With PBEsol, we obtain for PbZrP$_{2}$O$_{8}$ (P$\bar{3}$m1, #164) (cell parameters taken from BaZrP$_{2}$O$_{8}$) (remark: without LO-TO splitting) a highest phonon wavenumber at q = 0 (without LO–TO splitting) of 1140 cm^-1.
With PBEsol, we obtain for Sc$_{4}$AlGa$_{3}$ (Cm, #8) (remark: doubtful: the cell and its end members may not have kept one structure) an energy relative to the composition-weighted average of ScGa and ScAl in their Cmcm forms of 10.56 meV per atom.